First-principles data

The band of the antisymmetric Si-O stretch of O bonded to two Si (one mode per cell) at the reacting site after the step O-H* + SiHCl3 → O-SiHCl2* + HCl on a-SiO2 terminated by OH at an areal density of 4.1 nm⁻² (1.5 nm² per periodic cell) was studied in PBEsol (remark: one small patch, and a learned potential made the glass; the product may have lower forms), where its average length of the stretching bonds equals 1.621 Å.
The band of the Ge-H stretch of GeH bonded to Ge and two Si (2 modes per cell) at the reacting site after the step Cl* + H* → HCl(g) (with one atom from each of two neighbouring top atoms that aren't dimerised (GeH-Cl and GeH-H); each site atom also has an outer H) on Si(001)-(2×1):H surface (termination intact outside the sites involved) (2.4 nm² per periodic cell) was studied in r2SCAN+rVV10 (remark: the product may have lower forms), where its average length of the stretching bonds equals 1.538 Å and its axial component of the bond's Cartesian interatomic force constant equals 15.2 eV/Å².